Calculations on Al-doped m-Hf$_{0.5}$Zr$_{0.5}$O$_{2}$ (P21/c), 12.5 cat% Al, with 3.12% compensating O vacancies (in-plane lattice fixed to the polar phase's (111) plane at 0% biaxial strain, most stable orientation of this phase, one Hf$_{14}$Zr$_{14}$Al$_{4}$O$_{62}$ special quasirandom structure) with PBEsol (remark: not checked against measurements) yield a calculated bandgap energy (counting any defect levels) of 3.63 eV.

Calculations on Ba-substituted perovskite SrTiO$_{3}$ (3 Ba on Sr sites per 4 formula units) (lowest arrangement found, (111) film at -2% biaxial strain, space group Pm) with DD-PBE0 on r²SCAN+rVV10 geometries (remark: not checked against measurements; for one orientation of the dopants) yield a calculated bandgap energy of 3.50 eV.

Calculations on rock salt Al0.75Sc0.25N with Zr on 18.8% of the cation sites and compensating vacancies on 6.25% of the cation sites (stress-free, one quasi-random Al24Sc12Zr9N48 cell) with LDA (remark: the same calculation in HSE06 missed its lab check) yield a calculated bandgap energy (counting any defect levels) of 0.56 eV.

With r2SCAN, we obtain for ZnO (wurtzite), Cd content 16.7% of cation sites (fully relaxed, single Zn$_{40}$Cd$_{8}$O$_{48}$ SQS) (remark: the same calculation in HSE06 missed its lab check) a calculated bandgap energy (counting any defect levels) of 0.94 eV.